At the r2SCAN+rVV10 shifted to the HSE06 gap level, C30H28F4N12O6 (space group P-1, triclinic) shows a photon energy hν at the 1 per micron onset of direct absorption of 4.14 eV, a calculated absorption threshold measured from the band-gap energy of 0.21 eV, a photon energy hν at the 10 per micron onset of direct absorption of 5.19 eV, a direct optical absorption coefficient α at λ = 589 nm of 0.00 per μm and an ideal solar cell efficiency η (thickness L = 0.5 μm, direct absorption) of 0.0 %.

At the r²SCAN level, VFe2Rh (space group P4/mmm) shows a main component Vzz of the EFG tensor at V of 0.55 ×10²¹ V/m², a (Vxx − Vyy)/Vzz at the V site of 0.00, a V NQCC (absolute value) of 0.690 MHz, a maximum vanadium nuclear quadrupole resonance (NQR) frequency of 0.148 MHz, a main component Vzz of the EFG tensor at Fe of -0.93 ×10²¹ V/m² and a (Vxx − Vyy)/Vzz at the Fe site of 0.18.